Simulation summary

With r²SCAN+rVV10, we obtain for a neutral As vacancy (V_As) in anorpiment (arsenic trisulfide) in P-1 (at the As-rich extreme) a formation energy of 1.68 eV. With r²SCAN+U, we obtain for a neutral O vacancy (V_O) in Li4Mg2Mn2Sc3AlO12 in C2 (at the O-rich extreme) a formation energy of 6.89 eV. With r²SCAN, we obtain for a neutral Ag vacancy (V_Ag) in Y4Ir2CuAg in P4/mmm (at the Ag-rich extreme) a formation energy of 0.25 eV. With r²SCAN, we obtain for a neutral Ga vacancy (V_Ga) in beta-gallium(III) selenide in Cc (at the Ga-rich extreme) a formation energy of 3.28 eV. Calculations on a neutral Be vacancy (V_Be) in BeCN2 in Cmc21 (at the Be-rich extreme) with r²SCAN yield a formation energy of 6.48 eV. Calculations on a neutral Se vacancy (V_Se) in K6CdAs2Se in R-3m (at the Se-rich extreme) with r²SCAN+rVV10 yield a formation energy of 4.17 eV. With r²SCAN+U, we obtain for a neutral O vacancy in Co2ScAl3O8 in P21 (O-rich) a formation energy of 5.98 eV. With r²SCAN, we obtain for a neutral N vacancy (V_N) in Li2MgHfZrN4 in P21/m (at the N-rich extreme) a formation energy of 4.16 eV. With r²SCAN+rVV10, we obtain for a neutral In vacancy (V_In) in CuAu-ordered silver indium selenide (at the In-rich extreme) a formation energy of 3.51 eV. Calculations on a neutral Bi vacancy (V_Bi) in Cs3Bi7O9Te3 in P-3 (at the Bi-rich extreme) with r²SCAN yield a formation energy of 1.53 eV. With r²SCAN, we obtain for a neutral Tl vacancy (V_Tl) in TlAgMgCdSe4 in P2221 (at the Tl-rich extreme) a formation energy of 2.67 eV. With r²SCAN, we obtain for a neutral N vacancy (V_N) in Mo36N19 in Cm (at the N-rich extreme) a formation energy of 0.45 eV.